DFT results

We ran DFT-HSE06 on Y2ScAlO6 in P21/c and found that its minimum nearest-neighbour distance is 1.907 Å.